Q: What does r²SCAN+rVV10 give for a cubic thorium mononitride (100)/FeB-type zirconium monogermanide (010) junction?
A: The W_sep is 2.12 J m⁻², the minimum atom–atom distance between film and substrate is 2.64 Å and the work function difference (ThN minus ZrGe) is -0.765 eV.

Q: What does r²SCAN+rVV10 give for an orthorhombic bismuth oxysulfide (110)/cubic germanium(100) junction, fit 3?
A: The W_sep is 0.788 J m⁻², the minimum atom–atom distance between film and substrate is 1.95 Å and the interface dipole is -1.50 eV.

Q: What does r²SCAN+rVV10 give for R-3m RbTmS2(10-14) on P21212 As2SO6(001)?
A: The W_sep is 0.367 J m⁻², the minimum atom–atom distance between film and substrate is 2.45 Å and the interface dipole is -0.207 eV.

Task: estimate the r²SCAN+rVV10 result for a cubic cobalt monosilicide (100)/bcc vanadium(100) junction.
Answer: W_sep 4.89 J m⁻², minimum atom–atom distance between film and substrate 2.34 Å and work function difference (CoSi minus V) 0.806 eV

Q: What does r²SCAN+rVV10 give for Fm-3m NdN(100) on P4/nmm WO3(001)?
A: The W_sep is 0.852 J m⁻², the minimum atom–atom distance between film and substrate is 2.53 Å and the interface dipole is -2.57 eV.

Q: What does r²SCAN+rVV10 give for a cubic rubidium fluoride (100)/cubic gallium arsenide (110) junction, fit 2?
A: The W_sep is 0.171 J m⁻², the minimum atom–atom distance between film and substrate is 3.48 Å and the interface dipole is -0.213 eV.

Task: estimate the r²SCAN+rVV10 result for a cubic scandium antimonide (100)/cubic gallium nitride (110) junction (remark: this method failed a lab check: work of separation).
Answer: W_sep 1.08 J m⁻²

Q: What does r²SCAN+rVV10 give for indium(101) in contact with thortveitite-structured scandium disilicate (110) (remark: this method failed a lab check: a work of adhesion's change between two substrates)?
A: The W_sep is 0.400 J m⁻², the work of adhesion (limited to the metal's work of cohesion) is 0.400 J m⁻² and the contact angle θ is 103 °.

Task: estimate the r²SCAN+rVV10 result for a cubic strontium telluride (100)/titanium dioxide (112) [I41/amd] junction.
Answer: W_sep 0.462 J m⁻², minimum atom–atom distance between film and substrate 2.36 Å and interface dipole -1.02 eV

Q: What does r²SCAN+rVV10 give for P63/mcm Sc5Si3(0001) on P63/mmc Mg(0001)?
A: The W_sep is 1.64 J m⁻², the minimum atom–atom distance between film and substrate is 2.85 Å and the work function difference (Sc5Si3 minus Mg) is -1.40 eV.

Task: estimate the r²SCAN+rVV10 result for a body-centered tetragonal indium(101)/rhombohedral titanium(III) oxide (0001) junction.
Answer: W_sep 1.47 J m⁻², minimum atom–atom distance between film and substrate 2.79 Å and work function difference (In minus Ti2O3) 0.489 eV

Q: What does r²SCAN+rVV10 give for indium(101) in contact with Sr-terminated orthorhombic perovskite-structured strontium zirconate (101) (remark: this method failed a lab check: a work of adhesion's change between two substrates)?
A: The W_sep is 0.770 J m⁻² and the work of adhesion (limited to the metal's work of cohesion) is 0.770 J m⁻².

Task: estimate the r²SCAN+rVV10 result for a bcc vanadium(100)/tetragonal ditantalum boride (211) junction, fit 2.
Answer: W_sep 4.74 J m⁻², minimum atom–atom distance between film and substrate 2.17 Å and work function difference (V minus Ta2B) -0.757 eV

Q: What does r²SCAN+rVV10 give for P6/mmm TaB2(10-11) on Ia-3 Gd2O3(110) (remark: this method failed a lab check: work of separation)?
A: The W_sep is 1.35 J m⁻².

Task: estimate the r²SCAN+rVV10 result for a tetragonal Sr2ZnN2(001)/rhombohedral yttrium oxyfluoride (0001) junction.
Answer: W_sep 0.399 J m⁻², minimum atom–atom distance between film and substrate 2.60 Å and interface dipole -0.218 eV

Task: estimate the r²SCAN+rVV10 result for a cubic FeCo(110)/hexagonal tantalum disulfide (0001) junction, fit 2.
Answer: W_sep 2.21 J m⁻², minimum atom–atom distance between film and substrate 2.21 Å and work function difference (FeCo minus TaS2) -1.10 eV

Task: estimate the r²SCAN+rVV10 result for a bcc molybdenum(110)/L12 NbIr3(110) junction.
Answer: W_sep 5.71 J m⁻², minimum atom–atom distance between film and substrate 2.51 Å and work function difference (Mo minus NbIr3) 0.0462 eV

Q: What does r²SCAN+rVV10 give for a triclinic HZO(001) [baddeleyite (001)]/tetragonal RuIn3(100) junction?
A: The W_sep is 0.878 J m⁻², the minimum atom–atom distance between film and substrate is 2.20 Å and the interface dipole is -0.0911 eV.

Q: What does r²SCAN+rVV10 give for a cubic gallium arsenide (110)/hexagonal SrCuAs(10-10) junction?
A: The W_sep is 0.649 J m⁻², the minimum atom–atom distance between film and substrate is 2.28 Å and the interface dipole is 0.662 eV.

Q: What does r²SCAN+rVV10 give for a rhombohedral Sr3P2O8(0001)/cubic rubidium oxide (111) junction?
A: The W_sep is 0.814 J m⁻², the minimum atom–atom distance between film and substrate is 2.39 Å and the interface dipole is 1.66 eV.

Q: What does r²SCAN+rVV10 give for a cubic tantalum nitride (100)/cubic potassium chloride (100) junction, fit 2 (remark: this method failed a lab check: work of separation)?
A: The W_sep is 0.465 J m⁻².

Q: What does r²SCAN+rVV10 give for an orthorhombic phosphorus(010)/cubic aluminum phosphide (110) junction?
A: The W_sep is 0.308 J m⁻², the minimum atom–atom distance between film and substrate is 2.93 Å and the interface dipole is -0.278 eV.

Q: What does r²SCAN+rVV10 give for I4/mcm Hf2Ge(101) on Pnma NiSi(001)?
A: The W_sep is 3.77 J m⁻², the minimum atom–atom distance between film and substrate is 2.34 Å and the work function difference (Hf2Ge minus NiSi) is -1.06 eV.

Task: estimate the r²SCAN+rVV10 result for bismuth(0001) in contact with scheelite-structured lead tungstate (001) (remark: this method failed a lab check: a work of adhesion's change between two substrates).
Answer: W_sep 0.320 J m⁻² and work of adhesion (limited to the metal's work of cohesion) 0.322 J m⁻²

Task: estimate the r²SCAN+rVV10 result for a cubic zinc gallate (110)/cubic germanium telluride (110) junction, fit 2.
Answer: W_sep 0.954 J m⁻², minimum atom–atom distance between film and substrate 1.86 Å and interface dipole 0.0810 eV

Q: What does r²SCAN+rVV10 give for Im-3m Mo(110) on Cmc21 Gd3GaO6(110) (remark: this method failed a lab check: work of separation)?
A: The W_sep is 1.43 J m⁻².

Task: estimate the r²SCAN+rVV10 result for a CrB-type nickel monoboride (010)/C-type dysprosium oxide (110) junction (remark: this method failed a lab check: work of separation).
Answer: W_sep 1.17 J m⁻²

Q: What does r²SCAN+rVV10 give for P42/mnm IrO2(110) on Pm-3m KMgF3(100) (remark: this method failed a lab check: work of separation)?
A: The W_sep is 1.31 J m⁻².

Task: estimate the r²SCAN+rVV10 result for Fm-3m Au(111) on P-3m1 Ge2Sb2Te5(0001) (remark: this method failed a lab check: work of separation).
Answer: W_sep 0.759 J m⁻²

Q: What does r²SCAN+rVV10 give for P63mc GaN(11-20) on I41/amd BaCu2O2(100)?
A: The W_sep is 1.77 J m⁻², the minimum atom–atom distance between film and substrate is 1.87 Å and the interface dipole is 2.32 eV.

Task: estimate the r²SCAN+rVV10 result for a face-centered cubic silver(111)/layered lithium niobite (0001) junction (remark: this method failed a lab check: work of separation).
Answer: W_sep 0.871 J m⁻²

Q: What does r²SCAN+rVV10 give for Pn-3m Ag2O(110) on F-43m InP(110)?
A: The W_sep is 1.56 J m⁻², the minimum atom–atom distance between film and substrate is 1.59 Å and the interface dipole is 0.266 eV.